Calculated properties

The Ca_Hf–Nb_Hf pair in monoclinic HfO2 (charge -2, spin 1/2, about C1 symmetry, nucleus: O with 1 Hf at 1.98 Å, 1 Nb at 1.99 Å and 1 Ca at 2.33 Å, 1.99 Å from the atom with the most spin) was studied in hybrid DFT (HSE06), where its ¹⁷O isotropic hyperfine coupling constant equals 3.69 MHz, its ¹⁷O anisotropic hfi parameter (A∥ − a)/2 equals -5.46 MHz, its integrated spin magnetization in the atom's Voronoi volume equals 0.045 electrons and its l = 1 component of the spin population in the atom's PAW sphere equals 0.011 electrons.

Within DD-PBE0 on HSE06 geometries, B on Mg's site next to Ti on Mg's site in MgO (Fm-3m) (charge 0, spin 3/2, about C1 symmetry, nucleus: O with 1 B at 1.51 Å, 4 Mg at 2.03 to 2.43 Å and 1 Ti at 2.26 Å, 2.26 Å from the atom with the most spin) (remark: a state with opposed spins is lower; the ground state is unsure) is found to have a ¹⁷O isotropic hyperfine coupling constant of -20.6 MHz, a ¹⁷O anisotropic hfi parameter (A∥ − a)/2 of -2.31 MHz, a ¹⁷O quadrupole coupling constant of -4.21 MHz and an integrated spin magnetization in the atom's Voronoi volume of 0.093 electrons.

Within hybrid DFT (HSE06), the As_Si–Sn_Si pair in alpha-quartz O2Si (P3221, trigonal) (charge 0, spin 1/2, about C1 symmetry, nucleus: O with 1 Si at 1.62 Å and 1 As at 1.79 Å, 1.79 Å from the atom with the most spin) (remark: this charge is never the stable one) is found to have a ¹⁷O isotropic hyperfine coupling constant of -150 MHz, a ¹⁷O anisotropic hfi parameter (A∥ − a)/2 of -32.2 MHz, a ¹⁷O quadrupole coupling constant of -6.59 MHz, an EFG asymmetry (Vxx − Vyy)/Vzz of 0.43, an integrated spin magnetization in the atom's Voronoi volume of 0.190 electrons and a net s-electron spin within the atom's projector augmented-wave sphere of 0.018 electrons.

Within hybrid DFT (HSE06), vanadium (V, which isn't a vacancy) on Zr's site in monoclinic ZrO2 (P21/c) (charge +2, spin 1/2, about C1 symmetry, nucleus: O with 4 Zr at 2.15 to 2.30 Å, 2.54 Å from the atom with the most spin) (remark: a lower, rearranged state exists) is found to have a ¹⁷O isotropic hyperfine coupling constant of -4.69 MHz, a ¹⁷O anisotropic hfi parameter (A∥ − a)/2 of -3.64 MHz, a ¹⁷O quadrupole coupling constant of -0.74 MHz, an EFG asymmetry (Vxx − Vyy)/Vzz of 0.86, an integrated spin magnetization in the atom's Voronoi volume of 0.018 electrons and a net s-electron spin within the atom's projector augmented-wave sphere of 0.001 electrons.

Within r2SCAN on HSE06 geometries, the Ti_Hf–H_i pair in HfO4Zr (Pc, monoclinic) (polar orthorhombic phase, Hf and Zr in alternate (001) planes, charge 0, spin 1/2, about C1 symmetry, nucleus: O with 1 Hf at 2.03 Å, 1 Zr at 2.12 Å, 1 H at 2.14 Å and 1 Ti at 2.15 Å, 2.15 Å from the atom with the most spin) (remark: in a test radical the isotropic part was over 25% off the all-electron value) is found to have a ¹⁷O isotropic hyperfine coupling constant of 0.34 MHz and a ¹⁷O anisotropic hfi parameter (A∥ − a)/2 of -1.28 MHz.

Within PBEsol on HSE06 geometries, Sr_Ga in monoclinic Ga2O3 (charge +1, spin 1, on the Ga site with 6 O at a mean 2.00 Å, about Cs symmetry, nucleus: O with 2 Ga at 1.89 to 2.07 Å and 1 Sr at 2.39 Å, with the most spin, mean of 2 alike) (remark: a lower, rearranged state exists) is found to have a ¹⁷O isotropic hyperfine coupling constant of -28.0 MHz, a ¹⁷O anisotropic hfi parameter (A∥ − a)/2 of -35.9 MHz, a ¹⁷O quadrupole coupling constant of -6.45 MHz and an integrated spin magnetization in the atom's Voronoi volume of 0.483 electrons.

Within r2SCAN on HSE06 geometries, Na on Zn's site next to a vacancy of O in wurtzite ZnO (P63mc) (charge 0, spin 1/2, about Cs symmetry, nucleus: O with 4 Zn at 1.94 to 1.99 Å, 1.94 Å from the atom with the most spin, mean of 2 alike) (remark: this charge is never the stable one; in a test radical the isotropic part was over 25% off the all-electron value) is found to have a ¹⁷O isotropic hyperfine coupling constant of -20.9 MHz and a ¹⁷O anisotropic hfi parameter (A∥ − a)/2 of -4.35 MHz.

Cu on Hf's site in HfSiO4 (I41/amd) (charge +1, spin 2, about C1 symmetry, nucleus: O with 1 Si at 1.67 Å and 1 Hf at 2.15 Å, 2.94 Å from the atom with the most spin) was studied in hybrid DFT (HSE06) (remark: a lower, rearranged state exists), where its ¹⁷O isotropic hyperfine coupling constant equals -12.3 MHz, its ¹⁷O anisotropic hfi parameter (A∥ − a)/2 equals -29.2 MHz, its ¹⁷O quadrupole coupling constant equals -12.5 MHz, its EFG asymmetry (Vxx − Vyy)/Vzz equals 0.65, its integrated spin magnetization in the atom's Voronoi volume equals 0.743 electrons and its net s-electron spin within the atom's projector augmented-wave sphere equals 0.011 electrons.

The Cl_O–Y_Al pair in α-Al2O3 (charge 0, spin 1/2, about C1 symmetry, nucleus: O with 3 Al at 1.83 to 1.97 Å and 1 Y at 2.35 Å, 2.35 Å from the atom with the most spin) was studied in DD-PBE0 on HSE06 geometries (remark: this charge is never the stable one), where its ¹⁷O isotropic hyperfine coupling constant equals -10.9 MHz, its ¹⁷O anisotropic hfi parameter (A∥ − a)/2 equals -2.26 MHz, its ¹⁷O quadrupole coupling constant equals 2.98 MHz and its integrated spin magnetization in the atom's Voronoi volume equals 0.038 electrons.

Within r2SCAN on HSE06 geometries, the Sr_La–H_i pair in A-type La2O3 (charge -1, spin 1/2, about Cs symmetry, nucleus: O with 3 La at 2.32 to 2.34 Å, 1 H at 2.47 Å and 1 Sr at 2.58 Å, 2.47 Å from the atom with the most spin) (remark: this charge is never the stable one; in a test radical the isotropic part was over 25% off the all-electron value) is found to have a ¹⁷O isotropic hyperfine coupling constant of -14.6 MHz and a ¹⁷O anisotropic hfi parameter (A∥ − a)/2 of -10.7 MHz.

The Ge_Y–N_O pair in C-type O3Y2 (charge +3, spin 1/2, on the Y site with 6 O at a mean 2.28 Å, about C1 symmetry, nucleus: O with 1 N at 1.35 Å and 3 Y at 2.42 to 2.69 Å, 1.35 Å from the atom with the most spin) was studied in DD-PBE0 on HSE06 geometries, where its ¹⁷O isotropic hyperfine coupling constant equals -24.2 MHz, its ¹⁷O anisotropic hfi parameter (A∥ − a)/2 equals -41.7 MHz, its ¹⁷O quadrupole coupling constant equals -11.8 MHz and its integrated spin magnetization in the atom's Voronoi volume equals 0.228 electrons.

La on Zr's site next to a vacancy of O in ZrSiO4 (I41/amd) (charge 0, spin 1/2, about Cs symmetry, nucleus: O with 1 Si at 1.61 Å and 2 Zr at 2.15 to 2.31 Å, 1.61 Å from the atom with the most spin, mean of 2 alike) was studied in r2SCAN on HSE06 geometries (remark: this charge is never the stable one; in a test radical the isotropic part was over 25% off the all-electron value), where its ¹⁷O isotropic hyperfine coupling constant equals -34.7 MHz and its ¹⁷O anisotropic hfi parameter (A∥ − a)/2 equals -10.2 MHz.

The V_Ge–H_i pair in alpha-quartz GeO2 (charge 0, spin 1/2, about C1 symmetry, nucleus: O with 1 Ge at 1.78 Å, with the most spin) was studied in DD-PBE0 on HSE06 geometries, where its ¹⁷O isotropic hyperfine coupling constant equals -45.0 MHz, its ¹⁷O anisotropic hfi parameter (A∥ − a)/2 equals -139 MHz, its ¹⁷O quadrupole coupling constant equals -15.0 MHz and its integrated spin magnetization in the atom's Voronoi volume equals 0.970 electrons.

The N_O–N_O pair in rutile O2Sn (charge +1, spin 1/2, about C1 symmetry, nucleus: O with 3 Sn at 2.04 to 2.10 Å, 2.68 Å from the atom with the most spin) was studied in hybrid DFT (HSE06) (remark: this charge is never the stable one), where its ¹⁷O isotropic hyperfine coupling constant equals 4.92 MHz, its ¹⁷O anisotropic hfi parameter (A∥ − a)/2 equals -7.05 MHz, its ¹⁷O quadrupole coupling constant equals 6.47 MHz, its EFG asymmetry (Vxx − Vyy)/Vzz equals 0.17, its integrated spin magnetization in the atom's Voronoi volume equals 0.036 electrons and its l = 1 component of the spin population in the atom's PAW sphere equals 0.030 electrons.

Within hybrid DFT (HSE06), Mn_Ti in tetragonal O3SrTi (I4/mcm, tetragonal) (charge 0, spin 3/2, about C1 symmetry, nucleus: O with 1 Mn at 1.94 Å, 1 Ti at 1.94 Å and 3 Sr at 2.67 to 2.78 Å, 1.94 Å from the atom with the most spin) (remark: some of the distortion may be the host's own; its structure isn't quite that of the measured centre) is found to have a ¹⁷O isotropic hyperfine coupling constant of 0.73 MHz, a ¹⁷O anisotropic hfi parameter (A∥ − a)/2 of 2.28 MHz, a ¹⁷O quadrupole coupling constant of -4.00 MHz, an EFG asymmetry (Vxx − Vyy)/Vzz of 0.01, an integrated spin magnetization in the atom's Voronoi volume of 0.008 electrons and a net s-electron spin within the atom's projector augmented-wave sphere of -0.001 electrons.

Within PBEsol on HSE06 geometries, the N_Ge–O_i pair in α-Ge (at the measured lattice, charge 0, spin 1/2, about C1 symmetry, nucleus: O with 2 Ge at 1.77 to 1.80 Å, part of the defect, 3.48 Å from the atom with the most spin) (remark: rough, as it's sensitive to the k-mesh) is found to have a ¹⁷O isotropic hyperfine coupling constant of -3.85 MHz and a ¹⁷O anisotropic hfi parameter (A∥ − a)/2 of -0.74 MHz.